DFT results

B3N2P (Imm2) was studied in PBEsol, where its enthalpy of formation equals -0.63 eV atom⁻¹.
titanium monoaluminide (TiAl) (P-3m1, #164) was studied in PBEsol (remark: without LO-TO splitting), where its maximum zone-center phonon frequency (no LO-TO splitting) equals 348 cm⁻¹.